1. monoclinic V<sub>5</sub>S<sub>8</sub> (C2/m), Zn dopant on a S site (site 2 of 3), 1 in 16: hybrid DFT (HSE06) calculated largest gap near E<sub>F</sub> 0.354 eV, calculated highest occupied to lowest unoccupied eigenvalue gap 0.354 eV, M<sub>tot</sub> per cell 20 μB, largest single-site spin moment (m<sub>max</sub>) 2.270 μB
2. rhombohedral Tl<sub>3</sub>TaS<sub>3</sub>Se (R3m), Cd dopant on a Tl site, 1 in 12: hybrid DFT (HSE06) (remark: doubtful: the result may have an error that comes from the set-up or the analysis) mean distance between the dopant and its 5 nearest neighbours 3.060 angstrom